First-principles data

[DFT (r2SCAN)] cubic BAs [F-43m], interstitial Au: Bader charge of the Au atom (defect charge +1) = -0.35 e, Bader charge of the Au atom (defect charge 0) = -0.39 e, Bader charge of the Au atom (defect charge -1) = -0.50 e